Computed values

## Ho2ReB6 in Pbam
r2SCAN meta-GGA results
⟨q_Bader⟩(Ho): 1.63 e
⟨q_Bader⟩(Re): 0.24 e
⟨q_Bader⟩(B): -0.58 e

## Br8 Cr1 K1 Sn2 in P-1, no. 2
r²SCAN+U+rVV10 results
⟨q_Bader⟩(K): 0.87 e
⟨q_Bader⟩(Cr): 1.48 e
⟨q_Bader⟩(Sn): 1.20 e
⟨q_Bader⟩(Br): -0.60 e

## Cu2HfIn in Fm-3m
r2SCAN meta-GGA results
⟨q_Bader⟩(Cu): -0.72 e
⟨q_Bader⟩(Hf): 1.47 e
⟨q_Bader⟩(In): -0.03 e

## Y2AsO in R-3m
r2SCAN meta-GGA results
⟨q_Bader⟩(Y): 1.75 e
⟨q_Bader⟩(As): -1.93 e
⟨q_Bader⟩(O): -1.57 e

## Ag7 Cl1 F2 S2 in Imm2, no. 44
r2SCAN meta-GGA results
⟨q_Bader⟩(Ag): 0.51 e
⟨q_Bader⟩(S): -0.67 e
⟨q_Bader⟩(Cl): -0.69 e
⟨q_Bader⟩(F): -0.76 e

## Cl6 In1 Mg1 Ti1 in Cc, no. 9
r²SCAN+U+rVV10 results
⟨q_Bader⟩(Mg): 1.74 e
⟨q_Bader⟩(In): 0.86 e
⟨q_Bader⟩(Ti): 1.93 e
⟨q_Bader⟩(Cl): -0.75 e

## Br6 Hf1 Li1 Na1 in P-31c, no. 163
r²SCAN+rVV10 results
⟨q_Bader⟩(Na): 0.88 e
⟨q_Bader⟩(Li): 0.91 e
⟨q_Bader⟩(Hf): 2.34 e
⟨q_Bader⟩(Br): -0.69 e

## In3AsTeSe2 in Cm
r²SCAN+rVV10 results
⟨q_Bader⟩(In): 0.95 e
⟨q_Bader⟩(As): -0.83 e
⟨q_Bader⟩(Te): -0.51 e
⟨q_Bader⟩(Se): -0.75 e

## La2Mg4RuPd in Amm2
r2SCAN meta-GGA results
⟨q_Bader⟩(La): 1.09 e
⟨q_Bader⟩(Mg): 1.00 e
⟨q_Bader⟩(Ru): -3.31 e
⟨q_Bader⟩(Pd): -2.87 e

## Sc3Ru3BP2 in P-62m
r2SCAN meta-GGA results
⟨q_Bader⟩(Sc): 1.61 e
⟨q_Bader⟩(Ru): -0.53 e
⟨q_Bader⟩(B): -0.49 e
⟨q_Bader⟩(P): -1.38 e

## CoTe2 in P-3m1
r²SCAN+rVV10 results
⟨q_Bader⟩(Co): 0.09 e
⟨q_Bader⟩(Te): -0.04 e

## Zr5InPb3 in P63/mcm
r2SCAN meta-GGA results
⟨q_Bader⟩(Zr): 1.08 e
⟨q_Bader⟩(In): -1.00 e
⟨q_Bader⟩(Pb): -1.46 e

## Bi1 Ga2 Mg5 in I4/mcm, no. 140
r2SCAN meta-GGA results
⟨q_Bader⟩(Mg): 1.47 e
⟨q_Bader⟩(Ga): -2.46 e
⟨q_Bader⟩(Bi): -2.41 e

## Co1 Rh1 Ti4 in P4/mmm, no. 123
r2SCAN meta-GGA results
⟨q_Bader⟩(Ti): 0.83 e
⟨q_Bader⟩(Co): -1.44 e
⟨q_Bader⟩(Rh): -1.61 e

## Ag1 S1 Se1 in P2/m, no. 10
r2SCAN meta-GGA results
⟨q_Bader⟩(Ag): 0.47 e
⟨q_Bader⟩(Se): -0.18 e
⟨q_Bader⟩(S): -0.29 e

## Ga4 O9 Sr3 in P-1, no. 2
r2SCAN meta-GGA results
⟨q_Bader⟩(Sr): 1.64 e
⟨q_Bader⟩(Ga): 1.88 e
⟨q_Bader⟩(O): -1.38 e